DFT results

According to RPBE, a single Rh adatom at a B-type step on Rh(111) with Co in every other edge site (remark: the added element's arrangement is assumed) has an E_step − E_terrace (adatom at the lower step edge) of -0.758 eV.
According to r²SCAN+rVV10, a single Ru adatom at a B step (with a triangular microfacet), with Ge in every third site of its edge, of Ru(0001) (remark: the adatom is metastable, as it's lower once it enters or rearranges the surface; the program warned about an electronic state; functionals disagree on its spin; the slab's magnetism may be an artefact; the added element's arrangement is assumed) has an E_step − E_terrace (adatom at the lower step edge) of -0.556 eV.
According to RPBE, a single Ir adatom at a B-type step on Ir(111) with Cu in every other edge site (remark: the adatom is metastable, as it's lower once it enters or rearranges the surface; the added element's arrangement is assumed) has an E_step − E_terrace (adatom at the lower step edge) of -0.739 eV.
According to RPBE, a single Cu adatom at a close-packed step on Cu(100) with 50% Ge in the edge row, at every other site (remark: the added element's arrangement is assumed) has an E_step − E_terrace (adatom at the lower step edge) of -0.221 eV.